a-Al2O3/a-In3GaZn2O8 stack, Ga atom (bonded to 3 O at 1.83 to 1.90 Å and 1 N at 1.91 Å; bonded to the added N; 0.4 Å into the amorphous In3GaZn2O8 from the interface) at an O vacancy with added NH (charge 0; 1.1 Å into the amorphous In3GaZn2O8 from the interface) in a stack
functional: HSE06 hybrid DFT
remark: one small model of the interface
q_Ga (IAO, ground state): 1.04 e